- Zr-Ru compound Zr5Ru (No. 12), (1 0 0) face, 20.5 Å slab: DFT-LDA density of states within about 0.2 eV of the Fermi level 1.250 states/eV per atom
- SbScSe(1 1 0) slab (No. 129), 10.7 Å slab: r2SCAN meta-GGA density of states within about 0.2 eV of the Fermi level 0.441 states/eV per atom